First-principles data

ZnIn<sub>3</sub>Pb<sub>3</sub> in P4/nmm by r²SCAN → volume 27.7 Å^3/atom
K2InGaSn4 in Cc by r²SCAN → volume 30.6 Å^3/atom
ZnGe<sub>2</sub>O<sub>5</sub> in Pmma by HSE → volume 13.1 Å^3/atom
Sc<sub>4</sub>Ru<sub>5</sub>In in R-3m by r²SCAN → volume 16.3 Å^3/atom
BiNiO<sub>3</sub> in Pnma by r²SCAN+U → volume 12.3 Å^3/atom
CaAg<sub>5</sub> in F-43m by GGA-PBEsol → volume 19.2 Å^3/atom
Pt<sub>2</sub>AgCd in I4/mmm by r²SCAN → volume 16.5 Å^3/atom
Ba<sub>3</sub>SrSc<sub>2</sub>Ta<sub>2</sub>O<sub>12</sub> in Pn-3m by HSEsol → volume 13.4 Å^3/atom